Computed values

## Ba<sub>7</sub>GeTa<sub>16</sub>O<sub>48</sub> (P31m)
GGA-PBEsol results
heat of formation: -2.98 eV per atom

## BiZrO<sub>4</sub> (P-1)
r2SCAN+rVV10 results
heat of formation: -2.45 eV per atom

## GdSeF (P4/nmm)
r²SCAN results
heat of formation: -3.16 eV per atom

## La<sub>2</sub>Zn<sub>5</sub>Sn (Amm2)
r2SCAN+rVV10 results
heat of formation: -0.45 eV per atom